Computed values

With r²SCAN ΔSCF on r²SCAN+rVV10 geometries, we obtain for a surface O atom (bonded to Si, and to Si of the adsorbate; level with the adsorbate-free surface's top heavy atom) beside the adsorbed product of the step O-H* + SiH2(NEt2)2 → O-SiH2(NEt2)* + HNEt2 on hydroxylated α-cristobalite SiO₂(101) (single silanols, 4.9 OH/nm²) (coverage 0.61 per nm²) (remark: its lab check passed, but had no case like this; the product may have lower forms) an O 1s BE (vs. E_vac of the adsorbate-free surface, one-point calibration to experiment) of 537.95 eV, an O 1s core-level shift with respect to the substrate line of -0.02 eV, an initial-state O 1s chemical shift referenced to the substrate signal of 0.00 eV and a final-state contribution to the O 1s core-level shift relative to the substrate peak of -0.02 eV.